DFT results

Calculations on H2O* + O* → 2 OH* on the Ru(10-15) surface with harmonic transition-state theory on r2SCAN+rVV10//rev-vdW-DF2 (remark: the same calculation in rev-vdW-DF2 missed its lab check on barriers; the barrier may be too low, as DFT didn't follow the whole path) yield a log10 of the forward rate constant in site⁻¹ s⁻¹ at 200 °C and unit coverages of 7.1, a log10 of the forward rate constant in site⁻¹ s⁻¹ at 300 °C and unit coverages of 7.8, a log10 of the forward rate constant in site⁻¹ s⁻¹ at 400 °C and unit coverages of 8.4 and a log10 of the site-normalized backward rate constant in s⁻¹ at unit coverages, 300 °C of 4.2.

Calculations on the surface reaction MoO2Br_ads → MoOBr_ads + O_ads on single-crystal Mo(110) with harmonic transition-state theory on rev-vdW-DF2 (remark: this method missed its lab check on barriers; the saddle has no imaginary mode on a rigid slab; the saddle is mainly another motion than the bond's breaking) yield a log10 k_fwd (s⁻¹) at 200 °C of 8.6, a log10 k_fwd (s⁻¹) at 300 °C of 9.3, a log10 k_fwd (s⁻¹) at 400 °C of 9.7 and a log10 of the site-normalized backward rate constant in s⁻¹ at unit coverages, 300 °C of 3.7.